MgNb2S4(001) surface (space group Pnnm), 5.0 Å film by HSE (remark: doubtful) -> computed band gap 0.54 eV
Ti2MoSb(110) surface (space group P4/mmm), 12.0 Å film by optB88-vdW (remark: doubtful: it includes the strain energy of another functional's geometry) -> surface energy 1.23 J/m2
Sn2Si5C (space group Cm), (010) surface, 3.9 Å film by PET-OMAD-S (machine-learned potential) -> surface energy 0.93 J/m2
Ta3Rh (space group Pm-3n), Ta_Rh (q = 0) center, 32-atom cell by r²SCAN -> mean outward shift of the defect site's first shell of neighbours 0.004 Å, largest shift of a host atom 0.017 Å
NaLi4NBr2(11-20) surface (space group R-3m), 5.7 Å film by GGA-PBEsol -> electron affinity 1.87 eV
InAl3AsSb3 (space group Pm), v_Sb (q = 0) center (next to 2 Al and 2 In), 32-atom cell, from the pure elements by GGA-PBEsol (remark: doubtful) -> formation energy 1.95 eV
SrPtSb (space group P-6m2), (11-20) surface, 11.3 Å film by DFT-LDA -> density of states within about 0.2 eV of the Fermi level 0.490 states/eV per atom
HfFe5 (space group F-43m), neutral Hf vacancy, 24-atom cell, Fe-rich by GGA-PBEsol -> formation energy 4.11 eV
Pd4Ag (space group Immm) by HISS -> density of states within about 0.2 eV of the Fermi level 0.921 states/eV per atom
RbKCu2H4 (space group F-43m) by DFT-LDA (remark: doubtful: the cell's symmetry or starting geometry may have kept it from a lower structure) -> shear modulus (Hill average) 28.33 GPa, Young's modulus (Hill average) 72.31 GPa
RuCo2GeSi2 (space group P4mm) by r²SCAN (remark: doubtful) -> formation energy -0.27 eV/atom
ordered Hf0.75Zr0.25S2, Te_S center (next to 2 Hf and 1 Zr) in a sheet, 1 in 24 by WC -> ionization potential 6.18 eV